## gaseous Ru(CO)2(PF3), name: dicarbonyl(trifluorophosphine)ruthenium
B2GP-PLYP-D3(BJ)//ωB97X-D3(BJ) results
remark: not checked against measurements
vertical ionization energy: 8.39 eV
adiabatic ionization energy: 7.68 eV
vertical electron affinity: 1.79 eV
adiabatic electron affinity: 2.20 eV
anion vertical detachment energy: 2.69 eV

## a-SiO<sub>2</sub> with an OH site density of 4.1 sites/nm², HfCl4 adsorbed on a full inhibitor layer of butylphosphonic acid (bound by BuPO3H2 + OH* → PC4H10O3* + H2O; 3.4 per nm²), less one molecule per cell,, 1.45 nm² cell
r2SCAN+rVV10 results
remark: not checked against measurements; one patch of a glass that a learned potential made; the slab has a lower form
molecular adsorption energy (negative if bound): -2.31 eV

## isolated system of one neutral carbon atom and one neutral lanthanum atom, lowest electronic state found, positive if the La end is positive
scalar-relativistic r2SCAN results
dipole moment (1.6 Å apart): 6.23 D

## supported Pt_5 cluster on bare MgO(100), lowest heaped or upright form
r2SCAN+rVV10 results
shortest Pt-Pt distance within the cluster: 2.48 Å
shortest distance to a surface O atom: 2.06 Å
net Bader charge on the cluster: -0.79 e
net Hirshfeld spin moment on the cluster: 0.1 μB
adhesion energy against the free cluster frozen in this shape (positive if bound): 5.54 eV

## an isolated pair of neutral Br and In atoms, lowest electronic state found, relative to the separate atoms
scalar-relativistic r2SCAN results
remark: not checked against measurements
interaction energy (0.7 Å apart): 849.3 eV
interaction energy (0.8 Å apart): 520.0 eV
interaction energy (0.9 Å apart): 317.4 eV
interaction energy (1 Å apart): 196.9 eV
interaction energy (1.1 Å apart): 125.1 eV
interaction energy (1.2 Å apart): 81.12 eV

## P21/c ZrO<sub>2</sub> with 12.5% Si on the cation sublattice in a layered arrangement that sequentially fills neighboring cation planes normal to the polar-phase a axis, stress-free, Zr28Si4O64 cell
DFT (LDA) results
remark: not checked against measurements
mean optical permittivity: 5.11

## trigonal IrGe<sub>4</sub> [P3<sub>1</sub>21], r2SCAN structure
DFT (r2SCAN) results
ballistic conductance per area (across the (0001) plane): 0.263 ×10¹⁵ S/m²
ballistic conductance per area (across the (10-10) plane): 0.121 ×10¹⁵ S/m²
ballistic conductance per area (across the (11-20) plane): 0.119 ×10¹⁵ S/m²
ballistic conductance per area (across the (10-11) plane): 0.183 ×10¹⁵ S/m²

## monoclinic HfO<sub>2</sub>, diffusion of the F<sub>O</sub>-Vac<sub>O</sub> complex, path: the lowest for long-range travel within one plane, charge +1
hybrid DFT (HSE06) results
remark: not checked against measurements
migration barrier: 3.09 eV

## NH<sub>2</sub>- and NH-covered beta-phase Si<sub>3</sub>N<sub>4</sub>(0001) (6.0 and 6.0 per nm², respectively), C atom (in C4H11NSi; bonded to H, N and C) of the adsorbed product of the step N-SiH2(NEt2)* + H → N-SiH2(NEtCHMe)* + H2 (earlier: SiH2(NEt2)2 binds at N-H and loses NEt2 as HNEt2), coverage 0.67 per nm²
PBEsol ΔSCF on r2SCAN+rVV10 geometries results
remark: not checked against measurements; the product may have lower forms; about the mean of a spin-split line
core-level C 1s binding-energy shift (relative to C bonded to 2 H, N and C in gaseous SiH2(NEt2)2): -2.15 eV

## CH3C adsorbed on W(110)
rev-vdW-DF2 results
remark: this method missed its lab check
formation energy (against CH4(g) and H2(g)): 0.43 eV

## orthorhombic WO<sub>2</sub> [Pnma]
rev-vdW-DF2 results
remark: not checked against measurements
harmonic enthalpy of formation at 298 K (from solid W and O2 gas at 1 bar): -2.067 eV/atom

## p(2×1)-O/Mo(110) (0.5 ML, threefold hollow), surface Mo atom (bonded to O and 10 Mo, and to N of the adsorbate; 0.9 Å below the adsorbate-free surface's top heavy atom; one of 2 alike) beside intact adsorbed Hf(NMe2)4, coverage 0.89 per nm²
r2SCAN+rVV10 results
remark: partly dissociated, with a bond stretched by over 18%; at best metastable, as a reacted form is lower
bond length Mo-O: 2.22 Å
shortest bond length Mo-Mo: 2.56 Å
longest bond length Mo-Mo: 3.32 Å
bond length Mo-N (to the adsorbate): 2.30 Å